Simulation summary

Crystal & Symmetry & Functional & Volume [Å³/atom] \\
\hline
cubic Li₃Y₃Sb₄ & I-43d & r²SCAN+rVV10 & 22.8 \\